crystal & space group & system & method & remark & change in volume per atom [%] \\
\hline
pyrite-type PdN2 & Pa-3 & As substituting for Pd, 25% As & r²SCAN & doubtful & -9.345 \\
Mg$_{2}$InBi & Pmmn & cadmium replacing indium, 1 in 8 & r²SCAN & doubtful: the k-mesh, or the interpolation on it, may be too coarse & -0.285 \\
CsYSnCl$_{6}$ & P312 & selenium replacing chlorine, 2.78% Se & r²SCAN & doubtful: the cells may differ in a second way, such as a distortion that only some of them made, so their differences needn't come from the stated change & -5.172 \\
Ru$_{3}$Sn$_{7}$ & Im-3m & indium replacing tin (4-fold site), 7.14% In & r²SCAN & doubtful: the k-mesh, or the interpolation on it, may be too coarse & 0.072 \\
CdSn$_{3}$Zn$_{2}$O$_{6}$ & Pm & chlorine replacing oxygen (site 3 of 6), 1 in 12 & r²SCAN+D3(BJ) & - & 4.588 \\
Heusler TiCo2Al & Fm-3m & Cu substituting for Ti, 25% Cu & r²SCAN & doubtful & -1.682 \\
HfFeZn$_{4}$ & F-43m & tantalum replacing hafnium, 1 in 4 & r²SCAN & doubtful: the cells may be in different spin or electronic states, so their differences needn't come from the stated change & 3.314 \\
SiC$_{2}$N$_{4}$ & Pn-3m & chlorine replacing nitrogen, 1 in 16 & HSE06 & doubtful: two programs disagree under PBEsol & 0.988 \\
Ca3InO & Pm-3m & Na substituting for Ca, 16.7% Na & r²SCAN & - & -0.408 \\
W$_{2}$CrSe$_{4}$Te$_{2}$ & P3m1 & bismuth replacing selenium (site 1 of 4), 1 in 16 & r²SCAN+rVV10 & doubtful & 3.796 \\
Ti$_{3}$InN & Pm-3m & zirconium replacing titanium, 8.33% Zr & r²SCAN & - & 2.509 \\
CsVCl$_{6}$ & F-43m & selenium replacing chlorine, 1 in 24 & r²SCAN & - & 1.663 \\
Sn$_{2}$GeSiO$_{8}$ & C2 & antimony replacing tin, 1 in 4 & PBEsol & doubtful & 2.004 \\
In$_{5}$Ga$_{3}$TeSe$_{7}$ & Pm & arsenic replacing selenium (site 1 of 7), 14.3% As & r²SCAN+D3(BJ) & - & -0.795 \\
Hg$_{6}$S$_{5}$Te & C2 & chlorine replacing sulfur (site 3 of 3), 1 in 15 & r²SCAN+D3(BJ) & doubtful: two programs disagree under rev-vdW-DF2 & -1.678 \\
ScCuSnS$_{3}$ & P2$_{1}$/m & lead replacing copper, 1 in 6 & r²SCAN & - & 9.341 \\
Ta$_{4}$Ti$_{3}$C$_{7}$ & R3m & silver replacing titanium (site 3 of 3), 16.7% Ag & r²SCAN & - & 2.198 \\
TiCo2Pt & P4/mmm & Au substituting for Pt, 12.5% Au & r²SCAN & doubtful: the cells may be in different spin or electronic states, so their differences needn't come from the stated change & 3.987 \\
Ag$_{2}$Cr$_{2}$O$_{7}$ & P-1 & molybdenum replacing chromium (site 1 of 2), 1 in 8 & r²SCAN & doubtful: the cells may differ in a second way, such as a distortion that only some of them made, so their differences needn't come from the stated change & 9.529 \\